[rev-vdW-DF2] Mo(NH)F6/β-Mo2N(001) (mixed Mo/N termination) (remark: some starts fell apart, so it may be short-lived): closest F(ads)–Mo(surf) contact = 2.00 Å, closest N(ads)–Mo(surf) contact = 2.02 Å, max. Mo-F bond length (adsorbate) = 2.21 Å, molybdenum–nitrogen bond length in the adsorbate = 1.99 Å, nitrogen–hydrogen bond length in the adsorbate = 1.03 Å
[rev-vdW-DF2] SiF3 on the (110) surface of molybdenum: closest F(ads)–Mo(surf) contact = 2.43 Å, closest Si(ads)–Mo(surf) contact = 2.50 Å, max. F-Si bond length (adsorbate) = 1.68 Å